DFT results

* As5 Ge1 La6 [C2/m, no. 12]: r²SCAN+rVV10 mean energy of the filled germanium 4p states measured from the Fermi level -0.61 eV, per-atom electron population of the occupied As(4s) states 1.6, mean energy of the filled arsenic 4s states measured from the Fermi level -9.47 eV, per-atom electron population of the occupied As(4p) states 3.9, mean energy of the filled arsenic 4p states measured from the Fermi level -1.52 eV
* Hf1 P1 Sc1 Se1 [R3m, no. 160]: r²SCAN mean energy of the filled selenium 4p states measured from the Fermi level -4.83 eV
* Rb1 S1 Se1 U1 [R3m, no. 160]: r²SCAN+rVV10 mean energy of the filled selenium 4p states measured from the Fermi level -3.54 eV, per-atom electron population of the occupied S(3p) states 4.7, mean energy of the filled sulfur 3p states measured from the Fermi level -4.08 eV
* Cs1 Se5 Ti1 U1 [Pmma, no. 51]: r²SCAN+rVV10 mean energy of the filled titanium 3d states measured from the Fermi level -2.75 eV, per-atom electron population of the occupied Se(4p) states 4.4, mean energy of the filled selenium 4p states measured from the Fermi level -2.71 eV
* As12 Fe4 Y1 [Im-3, no. 204]: r²SCAN mean energy of the filled arsenic 4p states measured from the Fermi level -3.44 eV
* As3 Si1 Zr2 [P-4m2, no. 115]: r²SCAN mean energy of the filled arsenic 4p states measured from the Fermi level -3.12 eV
* YCo2GeC [Cmcm]: r²SCAN mean energy of the filled germanium 4p states measured from the Fermi level -3.73 eV, per-atom electron population of the occupied C(2p) states 3.2, mean energy of the filled carbon 2p states measured from the Fermi level -4.25 eV
* In1 Te2 Zr1 [P-3m1, no. 164]: r²SCAN+rVV10 mean energy of the filled tellurium 5s states measured from the Fermi level -11.81 eV, per-atom electron population of the occupied Te(5p) states 4.4, mean energy of the filled tellurium 5p states measured from the Fermi level -3.42 eV